DFT results

| crystal | symmetry | case | method | remark | result |
|---|---|---|---|---|---|
| tetragonal VPd5Au2 | I4/mmm, tetragonal | (100) surface plane, t_film = 5.9 Å | DFT-PBEsol | - | DOS within ~0.2 eV of EF 0.978 states/eV per atom; spin polarization near EF 34.99 %; largest local spin magnetic moment μ_spin 1.237 Bohr magnetons |
| rhombohedral TaNi3 | R-3m, rhombohedral | (0001) surface plane, t_film = 6.4 Å | SCAN+rVV10 | - | DOS within ~0.2 eV of EF 0.646 states/eV per atom |
| La2PdAl2 | C2/m | - | r2SCAN+SOC | - | DOS within ~0.2 eV of EF 0.743 states/eV per atom |
| Ag3Zn3Ga2 | C2/m | (010) surface, 8.5 Å film | DFT (LDA) | doubtful | DOS within ~0.2 eV of EF 0.243 states/eV per atom |
| tetragonal NpAsTe | P4/nmm, tetragonal | - | DFT (LDA) | - | DOS within ~0.2 eV of EF 2.971 states/eV per atom; spin polarization near EF 93.07 %; largest local spin magnetic moment μ_spin 3.379 Bohr magnetons |
| Ti2NbZn3 | P4/mmm | (110) surface, 4.0 Å film | r2SCAN+D3(BJ) | - | DOS within ~0.2 eV of EF 1.611 states/eV per atom |
| rhombohedral Hf2S3 | R-3, rhombohedral | (11-20) surface plane, t_film = 9.1 Å | DFT-HSE06 | - | DOS within ~0.2 eV of EF 0.254 states/eV per atom |
| trigonal Mg2Ir3Sb | P-3m1, trigonal | (10-10) surface plane, t_film = 3.8 Å | DFT-PBEsol | - | DOS within ~0.2 eV of EF 1.196 states/eV per atom |
| hexagonal Y3Au2Ag3 | P-62m, hexagonal | (10-10) surface plane, t_film = 19.1 Å | rev-vdW-DF2 | - | DOS within ~0.2 eV of EF 0.743 states/eV per atom |
| orthorhombic MnFe2Co2 | Fmmm, orthorhombic | (001) surface plane, t_film = 9.9 Å | DFT-PBEsol | - | DOS within ~0.2 eV of EF 1.340 states/eV per atom; spin polarization near EF -13.27 %; largest local spin magnetic moment μ_spin 2.292 Bohr magnetons |
| tetragonal Ni2AgAl3 | P4/mmm, tetragonal | (110) surface plane, t_film = 8.1 Å | DFT-PBEsol | - | DOS within ~0.2 eV of EF 0.468 states/eV per atom |
| MoRuNi | - | (010) film, approximately 8 Å thick, indexed in the ordered unit cell, with Cu on the outermost Ni sites | DFT-HSE06 | - | DOS within ~0.2 eV of EF 0.481 states/eV per atom |
| tetragonal Hf2VC3 | I4/mmm, tetragonal | - | HSE12s | - | DOS within ~0.2 eV of EF 0.271 states/eV per atom |
| tetragonal CaHfIr | P4/nmm, tetragonal | (100) surface plane, t_film = 11.2 Å | DFT-r2SCAN | - | DOS within ~0.2 eV of EF 0.965 states/eV per atom |
| Mo2Pd3 | - | (001) film, about 10 Å thick ({100} on the underlying cubic axes), with Ag for the outermost Pd | DFT-r2SCAN | - | DOS within ~0.2 eV of EF 0.965 states/eV per atom |
| tetragonal Hf2RhAu3 | P4mm, tetragonal | (110) surface plane, t_film = 7.4 Å | DFT-r2SCAN | - | DOS within ~0.2 eV of EF 0.554 states/eV per atom |